Calculated properties

r2SCAN run on interstitial H in amorphous In-Ge-O with an In/Ge atomic ratio of 5/1, charge +1 (hydroxyl), O–In bond lengths 2.17, 2.29 and 2.30 Å, H to next O 1.53 Å (remark: a learned potential made the glass; this method's wavenumbers just missed their lab check) finished: harmonic O-H stretch wavenumber = 2810 cm-1, O-H bond length = 1.011 Å, Bader charge of H = 0.62 e
r2SCAN run on amorphous In-Ga-Zn-O (In:Ga:Zn = 1:4:1), O atom (bonded to 1 In and 2 Ga; 1.85 Å from the defect) at an O vacancy (charge +2; the missing O was bonded to 3 Ga; nearest metals Ga at 2.3 Å, Ga at 2.3 Å, Ga at 2.9 Å, Zn at 3.0 Å and Ga at 3.0 Å) (remark: not checked against measurements; a learned potential made the glass; includes a lasting rearrangement of the glass; without the cell's charged background, about 0.2 eV higher per unit of positive charge; with the core hole its sign may differ) finished: initial-state O 1s binding-energy shift (relative to its element's mean in the defect-free film) = 0.15 eV, initial-state O 1s binding-energy shift (relative to the same atom without the defect) = 0.25 eV
PBEsol on HSE06 geometries run on monoclinic gallium oxide, aluminum-beryllium pair (Al(Ga)–Be(Ga)), charge +1, spin 1, on the Ga site with 4 O at a mean 1.84 Å and the Ga site with 6 O at a mean 2.00 Å, about C1 symmetry, nucleus: Ga with 4 O at 1.81 to 1.93 Å, 3.37 Å from the atom with the most spin finished: net spin on the atom (in its Voronoi cell) = -0.004 electrons
r2SCAN+rVV10 run on β-Si3N4(0001) with 6.0 NH2/nm² and 6.0 NH/nm², band of the scissor of NH2 bonded to Si (3 modes per cell) at the reacting site before the step N-H* + Mo(NtBu)2(NMe2)2 → N-Mo(NtBu)2(NMe2)* + HNMe2, cell covering 1.5 square nanometres (remark: such values missed their lab check in r2SCAN+rVV10) finished: harmonic wavenumber of the band's lowest mode = 1525 cm-1, harmonic wavenumber of the band's highest mode = 1532 cm-1, harmonic wavenumber (as seen by a field normal to the surface) = 1532 cm-1, harmonic wavenumber (as seen by a field parallel to the surface) = 1525 cm-1
r2SCAN run on amorphous In-Ga-Zn-O (In:Ga:Zn = 2:1:3), Zn atom (bonded to 4 O and 1 H; to 4 O without the defect; 1.80 Å from the defect) at two interstitial H from a split H2 (charge 0; as one H on metal and a hydroxyl; the metals nearest to either H are Zn at 1.7 Å, Zn at 1.8 Å, Zn at 2.2 Å, In at 2.6 Å and In at 2.8 Å) (remark: not checked against measurements; a learned potential made the glass; with the core hole its sign may differ) finished: initial-state Zn 1s binding-energy shift (relative to its element's mean in the defect-free film) = -0.21 eV, initial-state Zn 1s binding-energy shift (relative to the same atom without the defect) = -0.04 eV
r2SCAN+rVV10 run on bare Mo(110), band of the antisymmetric C-H stretch of CH3 bonded to N (2 modes per cell) at the reacting site after the step NMe2* → MeN=CH2* + H* (earlier: NMe2 is adsorbed alone), 1.1 nm² cell (remark: such values missed their lab check in r2SCAN+rVV10; the product may have lower forms) finished: harmonic wavenumber of the band's lowest mode = 3047 cm-1, harmonic wavenumber of the band's highest mode = 3073 cm-1
ωB97X-D3(BJ) run on transition state of the gas-phase protolysis Ru(C2H5)Cp(CO)2 + PH3 → Ru(C2H5)(PH2)(CO)2 + CpH, along the singlet reaction coordinate finished: Ru-C distance (breaking bond) = 2.50 Å, Ru-C Mayer bond order (breaking bond) = 0.73, H-P distance (breaking bond) = 1.75 Å, H-P Mayer bond order (breaking bond) = 0.43, Ru-P distance (forming bond) = 2.35 Å, Ru-P Mayer bond order (forming bond) = 0.82
PBEsol ΔSCF on r2SCAN+rVV10 geometries run on hydroxylated h-La2O3(0001) with 10.0 OH nm⁻², O atom (in AlClHO; bonded to H and Al; accepting an H bond from O) of the adsorbed product of the step O-AlMeCl* + H2O → O-AlCl(OH)* + CH4 (earlier: AlMe2Cl monomer binds at O-H and loses Me as CH4), 0.83 nm⁻² coverage (remark: its lab check passed, but had no case like this; one of several forms of this termination; the surface is metastable, as it has a lower form; the product may have lower forms; a little less sure, as it converged slowly) finished: core-level O 1s binding energy (from the vacuum level of the adsorbate-free surface, calibrated to one measured line) = 535.61 eV
r2SCAN+rVV10 run on amorphous SiO2 with a surface OH density of 4.1 nm⁻², band of the C-C stretch of CH bonded to two C and Hf (the lower in wavenumber of 2 such; one mode per cell) at the reacting site before the step O-H* + O-Hf(C5H5)(NMe2)2* → (O)2Hf(C5H5)(NMe2)* + HNMe2 (earlier: HfCp(NMe2)3 binds at O-H and loses NMe2 as HNMe2), cell covering 1.5 square nanometres (remark: not checked against measurements; one small patch, and a learned potential made the glass) finished: infrared intensity (per cell, field normal to the surface) = 0.3 km/mol
r2SCAN run on rutile titanium dioxide, substitutional palladium on the titanium site, overall spin moment 1 μB when the defect charge is -1, 2 μB when it is -2 (remark: a lower electronic state was found; depends on the cell's size; such barriers missed their lab check, and real ones can be far lower) finished: classical capture barrier from the configuration-coordinate curves (electron capture at charge -1) = 0.01 eV, Marcus capture barrier (electron capture at charge -1) = 0.01 eV
r2SCAN molecular dynamics run on GaN(10-10) with one OH on each top Ga and one H on each top N, recoil ejection of Ga(OH) from the surface, T = 0 K, supercell area 0.99 nm², one trajectory following a 12.06 eV outward normal recoil of the whole Ga(OH) species, with its Ga atom 2.15 Å deeper than the topmost atom and 3 Ga–N bonds to the surface finished: rise of the Ga(OH) (at 10.3 fs) = 0.52 Å, rise of the Ga(OH) (at 20.8 fs) = 1.00 Å, rise of the Ga(OH) (at 34.3 fs) = 1.52 Å, rise of the Ga(OH) (at 50.8 fs) = 2.02 Å, rise of the Ga(OH) (at 73.3 fs) = 2.53 Å, rise of the Ga(OH) (at 103.3 fs) = 3.01 Å
RPBE on r2SCAN geometries run on cubic ruthenium monosilicide [No. 221], substitutional rhenium on the ruthenium site, Δμi ≤ 0 and vacancy E_f ≥ 0 as the only bounds on the rich limits, no limits from other compounds (remark: not checked against measurements) finished: solution energy (Ru-rich, Re from bulk Re) = -0.03 eV, solution energy (Si-rich, Re from bulk Re) = -0.50 eV
r2SCAN+rVV10 run on pristine InP(110) surface, etch step CH2F2(g) → CH2F (on 1 P) + F (on 1 In) (CH2F2 breaking its C-F bond), simulation cell with a 1.47 nm² cross-section parallel to the surface (remark: not checked against measurements) finished: adsorption energy before reaction (negative if bound) = -0.42 eV, reaction energy (from the separated reactants to the product) = -1.10 eV
HISS run on α-alumina [No. 167], substitutional nitrogen on the oxygen site, overall spin moment 1 μB when the defect charge is +2, 0 μB when it is +1 (remark: the spin is unsure; such barriers missed their lab check, and real ones can be far lower) finished: classical capture barrier from the configuration-coordinate curves (hole capture at charge +1) = 0.00 eV, Marcus capture barrier (hole capture at charge +1) = 0.00 eV
r2SCAN+rVV10//rev-vdW-DF2 run on reaction Ru(C6H6)(tmm)* → Ru(cyclo[CCHCHCHCHCH])(tmm)* + H* on Ru(0001) precovered with 7.5 CO per nm², 1.59 nm² cell, tmm: trimethylenemethane (remark: the same calculation in rev-vdW-DF2 missed its lab check on clean surfaces' barriers) finished: activation barrier from the adsorbed reactant = 0.89 eV, energy of the transition state less that on the clean surface, both relative to the gas = 0.12 eV
LDA on r2SCAN+rVV10 geometries run on freestanding (111)-oriented Hf0.5Zr0.5O2 thin film 6 cation layers thick, cut from the ferroelectric orthorhombic Pca2_1 phase, polar axis c, Hf and Zr in alternating planes, 1×2 cell, with 2 OH⁻ on the positive face and 2 H⁺ on the negative face, doped with 2 La for Hf and 1 O vacancy per 91 Å² cell, dopants in the middle layers (remark: not checked against measurements; sensitive to the arrangement of H; its sign can depend on which middle layer the dopants took) finished: change on doping in the vacuum-level step (polarization's positive face minus polarization's negative face) = 0.01 eV
ωB97X-D3(BJ) run on gas-phase oxidative addition RhCp + PH3 → RhH(PH2)Cp finished: Hirshfeld charge on the Rh in the product = 0.18 e
r2SCAN run on amorphous In-Ga-Zn-O (In:Ga:Zn = 2:1:2), O atom (bonded to 2 In and 1 Ga; 3.89 Å from the defect) at interstitial H (charge +1; as a hydroxyl; nearest metals In at 2.6 Å, In at 2.7 Å, Ga at 2.7 Å, In at 2.8 Å and In at 3.0 Å) (remark: such values missed their lab check; a learned potential made the glass; the sign means little, as η is near 1) finished: quadrupole coupling C_Q of ¹⁷O = 3.92 MHz, field-gradient asymmetry η = 0.94
optB88-vdW//rev-vdW-DF2 run on Ir(CH2CHCH2)3 adsorbed on the Ir(211) surface precovered with 2.2 × 10^14 CH2CHCH2/cm², 1.82 nm² of surface per periodic cell (remark: a rough estimate, and no saddle; the path's top lies elsewhere) finished: energy to press the molecule through the layer, relative to the gas = 0.91 eV
optB86b-vdW on r2SCAN geometries run on MoC [P-6m2], Pt migration by the vacancy mechanism, on Mo's site, paired with a vacancy of Mo, rich limits set by the pure elements or spontaneous vacancies, ignoring other compounds (remark: the same calculation in r2SCAN missed its lab check; diffusion in real samples may be far faster) finished: activation energy of diffusion with equilibrium vacancies (Mo-rich) = 8.78 eV, activation energy of diffusion with equilibrium vacancies (C-rich) = 8.33 eV
transition-state theory with Eckart tunneling on ωB97M-V//ωB97X-D3(BJ) run on vapor-phase protonolysis MeCpRh(chd) + CH3CH2OH → Rh(CH3CH2O)(chd) + MeCpH, MeCpH: 1-methylcyclopentadiene, chd: 1,3-cyclohexadiene (remark: this method missed its lab check on rates) finished: log10 of the rate constant in cm³ molecule⁻¹ s⁻¹ (100 °C, high-pressure limit) = -34.0, log10 of the rate constant in cm³ molecule⁻¹ s⁻¹ (200 °C, high-pressure limit) = -30.0, log10 of the rate constant in cm³ molecule⁻¹ s⁻¹ (300 °C, high-pressure limit) = -27.4, log10 of the rate constant in cm³ molecule⁻¹ s⁻¹ (400 °C, high-pressure limit) = -25.6
rev-vdW-DF2//r2SCAN+rVV10 run on W(110), with half a layer of O in threefold hollows (2×1), after adsorbing 14.2 F per nm², reaction HF(g) → F(surface) + 1/2 H2(g), 1.13 nm² cell (remark: r2SCAN+rVV10 missed its lab check; a rebuilt layer, which a real surface needn't reach) finished: mean reaction energy (from zero up to this coverage) = -0.70 eV
rev-vdW-DF2 run on GaS multilayer (N = 4) with stacking sequence (AbbA)(BaaB)(AccA)(CaaC), bottom-up stacking notation, uppercase anions (remark: not checked against measurements) finished: spacing between the facing atomic planes of layers 1 and 2 (from the bottom) = 3.157 Å, spacing between the facing atomic planes of layers 2 and 3 (from the bottom) = 3.119 Å, spacing between the facing atomic planes of layers 3 and 4 (from the bottom) = 3.157 Å
LAK on r2SCAN geometries run on amorphous In-Ga oxide (In:Ga = 1:1), O atom (bonded to 2 In and 1 Ga; 2.95 Å from the defect) at an O vacancy holding one H (charge +1; as H on metal; the missing O was bonded to 3 Ga; nearest metals Ga at 1.7 Å, Ga at 2.0 Å, Ga at 2.3 Å, Ga at 3.3 Å and In at 3.5 Å) (remark: such values missed their lab check; a learned potential made the glass) finished: quadrupole coupling C_Q of ¹⁷O = 6.22 MHz
G0W0@ωB97X-D3(BJ)//ωB97X-D3(BJ) run on gaseous Rh(EtCp)2, name: bis(ethylcyclopentadienyl)rhodium (remark: not checked against measurements) finished: binding energy of occupied level 13 (counted from the highest, with levels of like energy grouped) = 12.4 eV, binding energy of occupied level 14 (counted from the highest, with levels of like energy grouped) = 13.0 eV, binding energy of occupied level 15 (counted from the highest, with levels of like energy grouped) = 13.0 eV, binding energy of occupied level 16 (counted from the highest, with levels of like energy grouped) = 13.5 eV, binding energy of occupied level 17 (counted from the highest, with levels of like energy grouped) = 13.6 eV, binding energy of occupied level 18 (counted from the highest, with levels of like energy grouped) = 13.8 eV
r2SCAN molecular dynamics run on fluorinated monoclinic HfO2(-111), with 18.3 F per nm², after adding 3.1 HF per nm², one impact of a neutral 25 eV Ar atom, incident along the normal, aimed at a point 0.1 Å from the highest Hf atom, on a line that passes 0.82 Å from F 1.7 Å above the top and 0.10 Å from Hf at the top, slab at 0 K, depths below the host's highest atom, negative above it (remark: one trajectory, not a mean) finished: distance from the projectile to its nearest atom (at 1.2 fs) = 3.23 Å, distance from the projectile to its nearest atom (at 7.1 fs) = 2.60 Å, distance from the projectile to its nearest atom (at 13 fs) = 2.02 Å, distance from the projectile to its nearest atom (at 20.4 fs) = 1.64 Å, distance from the projectile to its nearest atom (at 29.5 fs) = 2.27 Å, distance from the projectile to its nearest atom (at 39.8 fs) = 1.98 Å
DD-r2SCAN run on cubic yttrium oxide, substitutional nickel on the yttrium site, Y site surrounded by 6 O atoms averaging 2.28 Å away, m_tot(q = +1) = 0 μB, m_tot(q = 0) = 1 μB finished: transition level above valence band (+1/0) = 1.38 eV, transition level below conduction band (+1/0) = 5.44 eV
LDA run on TiO2/HfO2 superlattice (anatase structure, (001) orientation), C2/c phase, 2/1 cation-layer periodicity, no external stress (remark: not checked against measurements) finished: computed band gap = 2.28 eV
HISS run on oxygen vacancy near the interface between a HfO2/SiO2 stack and Si0.5Ge0.5(001) strained to the silicon lattice, 0.3 Å into the Si0.5Ge0.5 from interface 1, the upper (001) face of Si0.5Ge0.5 against SiO2, total charge 0, reaction: Si-Si + H2O → Si-OH + H-Si (remark: one path at one site in one model; the molecule starts bonded to another atom; not checked against measurements) finished: energy of the initial state relative to the neutral site alone and H2O in the gas = -1.57 eV
one-shot HSE06 on r2SCAN+rVV10 orbitals and geometries run on (110) slab in vacuum with 4 cation layers cleaved from bulk α-PbO2-type GeO2 (space group Pbcn), Miller indices referred to a 4.3 × 5.3 × 4.8 Å cell, 3 H2O adsorbed per 33 Å² surface cell on each side (remark: not checked against measurements; some molecules are loosely bound and turn easily; sensitive to the arrangement of H) finished: change in ionisation energy from the bare film (from the bulk band edge, mean of both faces) = -0.44 eV
HSE06//r2SCAN+rVV10 run on AlN(10-10) with NH2 singly capping each uppermost Al and H singly capping each uppermost N, at an adsorbed HF loading of 6.5 per nm², removal of one surface atom as NH3(g), simulation cell with a 0.93 nm² cross-section parallel to the surface (remark: not checked against measurements; an upper bound) finished: removal energy (at the easiest site found, with any ligands taken from the surface) = 0.04 eV
r2SCAN run on Na atom occupying an W site in amorphous W64B20N16, mean value over the sites sampled (remark: a learned potential made the glass) finished: Bader charge of Na = 0.76 e, Bader volume of Na = 6.2 Å³, magnetic moment of Na = 0 μB, distance from Na to its nearest atom = 2.19 Å